compound	symmetry	case	method	migration barrier for F by vacancies along the easiest path, by HSE06 [eV]
ErCrF₆	Fm3̄m	ion: F, by: vacancy, directions: 1	a search for hops corrected in HSE06 (with a learned potential, which alone relaxed some or all structures)	0.782
CaCuF₄	I4/mcm	ion: F, by: vacancy, directions: 1	HSE06 (on a learned potential's structures, which DFT didn't relax again where its forces were small, with any size correction from that potential's own relaxations, and in HSE06's lattice)	0.228
Na₂CuF₄	P2₁/c	-	HSE06 (on a learned potential's structures, which DFT didn't relax again where its forces were small, with any size correction from that potential's own relaxations, and in HSE06's lattice)	0.368
K3Mg2F7	I4/mmm	-	a search for hops corrected in HSE06 (with a learned potential, which alone relaxed some or all structures)	0.379